Computed values

V4Co2Ni3Si3 (Amm2)
functional: r²SCAN
net magnetic moment μ: 0.11 Bohr magnetons per atom

LiBeN (P4/nmm)
functional: PBE
shear modulus of elasticity: 82 GPa
Young's modulus E: 201 GPa